DFT results

rutile-structured TiO2 with 2 aluminum substituted for titanium and 1 missing oxygen atom per 16 formula units, epitaxial (100) film at a biaxial strain of -2%, most stable of the arrangements tested, Cm phase by r²SCAN+rVV10 (remark: not checked against measurements; the rutile cell can't hold a distortion that may lower it) -> effective coordination number of Ti 5.6, largest displacement of Ti from its ideal site 0.38 Å, largest displacement of O from its ideal site 0.19 Å
amorphous In-Zn oxide (In:Zn = 1:1), Zn atom (bonded to 4 O; 3.48 Å from the defect) at an O vacancy holding one H (charge -1; as H on metal; the missing O was bonded to 2 In and 1 Zn; nearest metals In at 1.6 Å, In at 1.8 Å, Zn at 2.3 Å, In at 3.2 Å and In at 3.3 Å) by DFT-r2SCAN (remark: not checked against measurements; a learned potential made the glass; the structure isn't a minimum in HSE06; it may ionize in a larger cell; metals trap two of the electrons, and in HSE06 such forms are almost never as stable as charge +1; without the cell's charged background, about 0.2 eV higher per unit of positive charge; with the core hole its sign may differ) -> initial-state Zn 1s binding-energy shift (relative to its element's mean in the defect-free film) -0.03 eV, initial-state Zn 1s binding-energy shift (relative to the same atom without the defect) -0.20 eV
a-In-Ga-O (cation ratio In:Ga = 1:2), Ga atom (bonded to 5 O and 1 H; to 5 O without the defect; 2.08 Å from the defect) at interstitial H (charge -1; as H on metal; nearest metals Ga at 1.5 Å, Ga at 2.1 Å, In at 2.8 Å, Ga at 2.8 Å and In at 2.9 Å) by LAK on r²SCAN geometries (remark: such values missed their lab check; a learned potential made the glass; usually not the lowest form at this charge) -> quadrupole coupling C_Q of ⁷¹Ga 20.1 MHz
low-density amorphous InGaZnO4 (4.75 g/cm³), O atom (bonded to 3 In; 3.95 Å from the defect) at an O vacancy (charge 0; the missing O was bonded to 2 In and 1 Ga; nearest metals Ga at 1.9 Å, In at 1.9 Å, In at 2.4 Å, Zn at 3.3 Å and Zn at 3.4 Å) by HSE06 on r²SCAN geometries (remark: such values missed their lab check; a learned potential made the glass; the structure isn't a minimum in HSE06) -> quadrupole coupling C_Q of ¹⁷O 5.67 MHz
a-Al2O3 functionalized with OH at 7.2 groups/nm², Cl atom (bonded to Hf; accepting an H bond from O) of intact adsorbed HfCp2Cl2, at a coverage of 0.90/nm² by r²SCAN on r²SCAN+rVV10 geometries (remark: one small patch, and a learned potential made the glass; the surface is metastable, as it has a lower form) -> Bader charge of Cl (ground state) -0.70 e, Bader charge of Cl (with the core hole, counting its charge) 0.03 e, adsorbate's gain of Bader electrons with the core hole (which overstates the charge transfer) 0.09
Si(110), each top Si atom capped by one H, after adsorption of 9.6 H nm⁻², 1.25 nm² supercell by r²SCAN+rVV10 (remark: a rebuilt layer, which a real surface needn't reach) -> mean Bader charge before the modification (lifted surface Si bonded to 1 H of the added atoms) 0.67 e, mean length of the intact back bonds to Si before the modification (lifted surface Si bonded to 1 H of the added atoms) 2.344 Å, mean length of the intact back bonds to Si after the modification (lifted surface Si bonded to 1 H of the added atoms) 2.341 Å
gas-phase reaction HfF4(py) → HfF4 + pyridine, py: pyridine by PBE0-D3(BJ) (remark: not checked against measurements) -> bond dissociation enthalpy at 298 K 102.7 kJ/mol, reaction entropy at 298 K and 1 bar 146 J/(mol K)
amorphous HfO2 with 6.7 OH per nm², reaction [C5H13O2Si]* + Ru(tmm)(CO)3 → [C5H13O2Si]Ru(tmm)(CO)2* + CO (Ru(tmm)(CO)3 = tricarbonyl(trimethylenemethane)ruthenium) at a full inhibitor layer of trimethoxy(propyl)silane (bound by Si(nPr)(OMe)3 + H* → SiC5H13O2* + CH4O; 2.5 per nm²), less one molecule per cell,, 1.19 nm² cell by r²SCAN+rVV10 (remark: not checked against measurements; an unconfirmed saddle; one patch of a glass that a learned potential made) -> transition-state energy (relative to the separated reactants) 1.15 eV, activation barrier (from the adsorbed state) 1.85 eV
decomposition of adsorbed CHC to adsorbed CH and adsorbed atomic carbon on the Mo(110) surface by optB88-vdW//rev-vdW-DF2 (remark: the same calculation in rev-vdW-DF2 missed its lab check) -> activation barrier from the adsorbed reactant 1.31 eV
PtAl in P2_13, No. 198, free-standing [100] NW (diameter 0.55 nm), modeled as a periodic Al4Pt4 cell of 8 atoms by DFT-r2SCAN (remark: partly reconstructed from the ideal cut) -> mean change in bond length on relaxing from the ideal cut 4.1 %, largest distance between nuclei across the wire 3.7 Å
c-C5H5(a) → c-[CCHCHCHCH](a) + H(a) on CoSi2(111) (Si-terminated) by rev-vdW-DF2 (remark: not checked against measurements) -> reaction energy (each species adsorbed separately) -0.11 eV
clean Co(0001), reaction MoCl4* → MoCl3* + Cl* (further dissociation; following MoCl5 → MoCl4* + Cl*; the grafted Mo is bonded to seven Co of the surface), 0.84 nm² supercell by transition-state theory on rev-vdW-DF2//r²SCAN+rVV10 (remark: not checked against measurements; its electronic state is in doubt) -> log10 of the rate constant of crossing the barrier in s⁻¹ (100 °C) 10.2, log10 of the rate constant of crossing the barrier in s⁻¹ (200 °C) 10.8, log10 of the rate constant of crossing the barrier in s⁻¹ (300 °C) 11.2, log10 of the rate constant of crossing the barrier in s⁻¹ (400 °C) 11.5
CO adsorbed on Ru(0001) precovered with 5.9 CO per nm², 1.02 nm² cell by rev-vdW-DF2 -> net Bader charge on the adsorbate -0.21 e, work function change on adsorption 0.10 eV, highest harmonic wavenumber of the adsorbate 1963 cm-1
amorphous SiO2 with a free OH density of 1.4 nm⁻², etch step (*O)3Si(OH) + H2O(g) → (*O)2Si(OH)2 + *OH (H2O breaking the Si-O back bond), initial d(Si-O) = 1.62, 1.64, 1.64, 1.66 Å at the reacting Si, 1.66 Å bond broken, cell area 1.45 nm² by rev-vdW-DF2//r²SCAN+rVV10 (remark: not checked against measurements; one patch of a glass that a learned potential made; one site of one small amorphous model; the surface is metastable, as it has a lower form) -> adsorption energy before reaction (negative if bound) -1.00 eV
rhodium in Fm-3m, No. 225, suspended (111)-oriented film, 0.66 nm in thickness,, 3 atomic layers thick, top surface covered by an ordered fluorine overlayer at 8 atoms nm⁻² by RPBE on rescaled r²SCAN geometries (remark: not checked against measurements) -> adsorption energy per F atom (against ½ F2, negative if bound, without zero-point energy) -2.20 eV
magnesium oxide, magnesium-site vanadium, charge-neutral, N↑ − N↓ = 3 by HSE06 (partly with r²SCAN force constants) + T-matrix and Boltzmann transport (remark: the same calculation in r2SCAN missed its lab check; leaves out scattering by the defect's spin or reorientation) -> threshold defect concentration (lowering the lattice thermal conductivity at 300 K by 10%) 1.1e+20 cm⁻³
bare TiN(100), tricarbonyl(2,3-dimethylbutadiene)ruthenium adsorbed, 1.16 nm² cell by transition-state theory on r²SCAN+rVV10 (remark: not checked against measurements) -> Arrhenius activation energy of molecular desorption (250 °C) 1.75 eV, log10 of the prefactor of molecular desorption in s⁻¹ (250 °C) 20.4, log10 of the rate constant of molecular desorption in s⁻¹ (150 °C) -0.4, log10 of the rate constant of molecular desorption in s⁻¹ (250 °C) 3.6, log10 of the rate constant of molecular desorption in s⁻¹ (350 °C) 6.3, log10 of the rate constant of molecular desorption in s⁻¹ (450 °C) 8.2
the gas-phase dissociation BMe2(PH3) → BMe(PH3) + CH3 by PBE0-D3(BJ)//ωB97X-D3(BJ) (remark: not checked against measurements; a ground state's spin is unsure) -> bond dissociation energy at 0 K 3.84 eV
Pd2Si in P-62m, (10-11) surface, outer planes as cut: Pd/Pd/Pd/Pd at depths of 0.0/0.5/0.8/1.1 Å by optB88-vdW//rev-vdW-DF2 (remark: not checked against measurements) -> surface energy (at mid-range chemical potentials) 2.02 J/m²
gas-phase reaction ReCp(CO)2(thf) → ReCp(CO)2 + THF, thf: tetrahydrofuran by ωB97M(2)//PBE0-D3(BJ) (remark: not checked against measurements) -> bond dissociation enthalpy at 298 K 139.4 kJ/mol
reaction GeCl2I2(g) + e⁻ → GeCl2I(g) + I⁻(g) by r²SCAN-D4//ωB97X-D3(BJ) (remark: not checked against measurements) -> thermochemical threshold energy at 0 K -0.68 eV
non-crystalline In–Ga–Zn oxide with [In]:[Ga]:[Zn] = 3:1:2, O atom (bonded to 2 In and 1 Ga at 1.82 to 2.13 Å), non-defective cell, melt-quench realization 3 by r²SCAN with semicore states (remark: such values missed their lab check; a learned potential made the glass) -> quadrupole coupling C_Q of ¹⁷O 4.68 MHz
a single Cu adatom on Cu(111) with Bi in a quarter of its top layer by DFT-PBEsol (remark: not checked against measurements; the added element's arrangement is assumed) -> hopping diffusion barrier in the easiest direction 0.440 eV, barrier for exchange with a surface atom 0.769 eV
HfF4(100) with a single HfF4 unit added, ligand transfer F* + BCl3 → Cl* + BFCl2, which hands Cl to the added Hf atom (originally bonded to 6 F), 1.52 nm² supercell by ωB97M-V//r²SCAN+rVV10 (remark: r2SCAN+rVV10 missed its lab check on barriers; a higher saddle may lie on the way) -> activation barrier (from the adsorbed state) 0.58 eV, transition-state energy (relative to the separated reactants) -0.36 eV, reverse barrier (from the adsorbed products) 0.32 eV, overall barrier (largest rise from any state to a later one, desorption included) 0.58 eV
non-crystalline In–Ga–Zn oxide with [In]:[Ga]:[Zn] = 4:2:3, Zn atom (bonded to 4 O; 3.76 Å from the defect) at interstitial H (charge +1; as a hydroxyl; nearest metals Ga at 2.4 Å, In at 2.7 Å, Ga at 2.8 Å, In at 2.8 Å and In at 2.8 Å) by HSE06 on r²SCAN geometries (remark: such values missed their lab check; a learned potential made the glass) -> quadrupole coupling C_Q of ⁶⁷Zn -22.9 MHz
amorphous In-Ga-Zn oxide (In:Ga:Zn = 1:1:2), In atom (bonded to 5 O; 2.94 Å from the defect) at an O vacancy (charge 0; the missing O was bonded to 1 Ga and 3 Zn; nearest metals Ga at 1.4 Å, Zn at 1.7 Å, Zn at 2.0 Å, Zn at 2.2 Å and In at 2.9 Å) by LAK on r²SCAN geometries (remark: such values missed their lab check, which had only other elements; a learned potential made the glass) -> quadrupole coupling C_Q of ¹¹⁵In 278 MHz
non-crystalline In–Ga–Zn oxide with [In]:[Ga]:[Zn] = 2:2:1, Zn atom (bonded to 5 O at 1.97 to 2.14 Å), non-defective cell, melt-quench realization 1 by r²SCAN with semicore states (remark: such values missed their lab check; a learned potential made the glass) -> quadrupole coupling C_Q of ⁶⁷Zn 9.8 MHz
Ca-substituted m-phase HfO2 (P21/c) with a Ca cation fraction of 6.25% and a compensating O-vacancy fraction of 3.12%, epitaxially strained to the (111) plane of the polar phase at +2% biaxial strain, in its own lowest-energy orientation, single Hf30Ca2O62 SQS by HSE06 on r²SCAN+rVV10 geometries (remark: not checked against measurements) -> computed band gap (counting any defect levels) 5.09 eV
gas-phase reaction Si(OMe)4 → SiH(OMe)3 + HCHO by PBE0-D3(BJ) (remark: not checked against measurements) -> activation enthalpy at 298 K (one step) 310.5 kJ/mol, activation entropy at 298 K and 1 bar (one step) -10 J/(mol K)
O vacancy in a stack of amorphous HfO2 and amorphous SiO2 between TiN(001) electrodes with 1.7 more O per nm², 6.5 Å from the electrode's outer plane at interface 1 (with the amorphous HfO2), in the amorphous HfO2, at a site bonded to 3 Hf, 8.6×10¹³ per cm² by LAK (remark: one site in one model) -> charge state at the electrode's Fermi level 0.00 e, number of Bader electrons that the electrode gains from the defect -0.04
reaction Ni(iPr-amd)2* → Ni(iPr-amd)* + iPr-amd* on Ni/Si-terminated NiSi(111), iPr-amd: N,N'-diisopropylacetamidinate by r²SCAN+rVV10//rev-vdW-DF2 (remark: this method puts whole depositions too far uphill) -> reaction energy (each species adsorbed separately) -2.86 eV
one He atom on free-standing monolayer 1H-WSe2 with two Se vacancies, one in each face and as close as they can be, physisorbed by r²SCAN+rVV10 -> distance from the sheet's mid-plane 3.99 Å, lateral distance from the defect's centre 0.04 Å, Bader charge of He -0.01 e, shortest distance from the guest He to the sheet's W 4.30 Å, shortest distance from the guest He to the sheet's Se 3.91 Å, largest displacement of an atom of the sheet 0.00 Å